First-principles data

ClCu (P-3m1, No. 164); HSE06; calculated bandgap: 2.75 eV; vs experimental value: ClCu (γ): band gap = 3.39 eV (0 K, direct)
BaMg₂Si₂ (I4/mmm, No. 139); r2SCAN+rVV10; E_form: -0.42 eV/atom
KTe₆Zr₂ (Immm, No. 71); r2SCAN+rVV10; density: 5.84 g/cc; decomposition energy ΔEd (compound minus competing phases): -3 meV per atom; cohesive energy Ec: 4.06 eV/atom; DOS(EF): 0.14 per eV per atom
Ba₃Cl₂In₂O₅ (I2₁3, No. 199); r2SCAN+rVV10; density: 4.79 g/cc; decomposition energy ΔEd (compound minus competing phases): 123 meV per atom; cohesive energy Ec: 4.88 eV/atom
PbIn2S4 (Pnma); r2SCAN; average electron effective mass: 0.82 m_e
Cl₁₀Hf₃ (P-1, No. 2); r2SCAN+rVV10; density: 4.13 g/cc; decomposition energy ΔEd (compound minus competing phases): 30 meV per atom; cohesive energy Ec: 4.63 eV/atom
alpha-MoO3 (Pnma); r2SCAN+rVV10; low-frequency dielectric constant: 15.5; vs experimental value: static permittivity = 35 (298 K)
Re₂Y (P6₃/mmc, No. 194); r2SCAN; total magnetic moment per atom: 0.00 μB/atom
Ag₃ITe (Pmm2, No. 25); r2SCAN+rVV10; mean atomic volume: 29.2 Å3/atom
Cl₆HfIn₂ (P-3m1, No. 164); DD-r2SCANH with spin-orbit coupling; calculated bandgap: 4.72 eV
BaSrBe4N4 (I422); HSE06; calculated minimum vertical gap between the valence and conduction bands: 2.71 eV
Hg₂O₄W (C2/c, No. 15); an optimally tuned hybrid (PBE-based); optimally tuned αSR: 37.3 %; Wannier function spread (tuning orbital): 2.80 Å²